## amorphous InGaZnO$_4$, O atom (bonded to 2 In and 1 Ga; 1.74 Å from the defect) at interstitial H (charge +1; as a hydroxyl; nearest metals In at 2.5 Å, Ga at 2.6 Å, Ga at 2.7 Å, Zn at 2.7 Å and In at 3.0 Å)
HSE06 on r2SCAN geometries results
remark: such values missed their lab check; a learned potential made the glass
quadrupole coupling C_Q of ¹⁷O: 3.51 MHz

## tetragonal P42/nmc HfO$_2$ with Sc substituting 12.5% of the cation sites and F substituting 6.25% of the anion sites, stress-free, Hf$_{28}$Sc$_4$O$_{60}$F$_4$ SQS supercell, one configuration
DFT-LDA results
remark: not checked against measurements; the tetragonal cell is distorted, and is tetragonal only on average
mean optical permittivity: 5.00

## cyclo-CH(SiI$_2$)CHCHCHCH adsorbed on the Co/Si-terminated CoSi(100) surface
optB88-vdW//rev-vdW-DF2 results
remark: the same calculation in rev-vdW-DF2 missed its lab check; a bond is so stretched that an adsorbate may be little more than its pieces
formation energy (against HI(g), SiH4(g), CH4(g) and H2(g)): 1.23 eV

## molecular O$_2$ interstitial defect in amorphous InZnO (In/Zn = 1/5), at a site beside a void where it rests at charge 0 as a triplet O2 molecule, with O bonded to In at 2.62 Å, and O bonded to Zn at 2.44 Å
DFT (r2SCAN) results
remark: a learned potential made the glass; not checked against measurements, and a related check on crystals missed; one site in one model; includes a lasting rearrangement of the glass
transition level below conduction band (0/-2): 0.73 eV
transition level below conduction band (0/-1): 1.15 eV
transition level below conduction band (-1/-2): 0.30 eV

## surface formed by adsorbing HBr on bare InP(110) at an areal density of 2.0 nm⁻², reaction HBr(g) → HBr(surface, split or whole), surface unit cell of 1.47 nm²
RPA@PBEsol//r2SCAN+rVV10 results
remark: r2SCAN+rVV10 missed its lab check on metals
mean reaction energy (from zero up to this coverage): -1.68 eV

## Si(100) (2×1) reconstructed surface with every dimer atom capped by one H, tricarbonyl(trimethylenemethane)ruthenium adsorbed on a full inhibitor layer of butylphosphonic acid (bound by BuPO3H2 + H* → PC4H10O3* + H2; 5.1 per nm²), less one molecule per cell,, 1.18 nm² surface unit cell
HSE06-D3(BJ)//r2SCAN+rVV10 results
remark: not checked against measurements
molecular adsorption energy (negative if bound): -0.54 eV

## TiN(111) with a full monolayer of O at the next-layer N lattice sites and 1/3 ML H bonded to O, MoCl5 adsorbed on a full inhibitor layer of trimethoxy(propyl)silane (bound by Si(nPr)(OMe)3 + H* → SiC5H13O2* + CH4O; 1.8 per nm²), at a gas pressure of 10 Pa, in a 1.62 nm² simulation cell
transition-state theory on r2SCAN+rVV10 results
remark: not checked against measurements; each molecule is taken to wait as the bound ion; the adsorbed precursor is ionized, so this holds only at about one per cell; with estimated vibrations
log10 of the equilibrium fractional coverage by the intact molecule, ignoring reactions (400 °C): 0.0

## 4H-carborundum, Ti substitutional on Si neighboring interstitial N, 4H polytype, charge -1, Cs symmetry, local vibrational mode: the 3rd highest of 4, mostly of atoms other than the defect's N
DFT (r2SCAN) results
isotope shift of the harmonic wavenumber (¹³C in place of ¹²C at a C 1.38 Å from the defect's N): -29.5 cm-1

## clean p(2×2)-reconstructed Si$_{0.5}$Ge$_{0.5}$(100) surface with asymmetric dimers, reaction Ge2H6 → GeH2* + H* + GeH3* (in which further bonds part too), 1.22 nm² surface unit cell
optB88-vdW//r2SCAN+rVV10 results
remark: r2SCAN+rVV10 missed its lab check on barriers; a lower path may exist; one random arrangement of the alloy
activation barrier (from the adsorbed state): 0.69 eV
transition-state energy (relative to the separated reactants): 0.00 eV

## bond scission of adsorbed CH$_3$N(CH)CH$_3$ that gives CH$_3$N(CH)CH$_2$* and H* on iridium (111)
RPBE//rev-vdW-DF2 results
activation barrier from the adsorbed reactant: 0.98 eV

## gaseous RuO2Br2, name: dibromodioxoruthenium
ωB97X-D3(BJ) results
zero-point energy: 0.232 eV
lowest harmonic wavenumber: 98 cm-1
highest harmonic wavenumber: 1078 cm-1

## single gas-phase pair of neutral Zr and Pt atoms, lowest electronic state found, relative to the separated-atom limit
scalar-relativistic Hartree-Fock results
remark: not checked against measurements
interaction energy (0.8 Å apart): 664.8 eV
interaction energy (0.9 Å apart): 398.1 eV
interaction energy (1 Å apart): 241.3 eV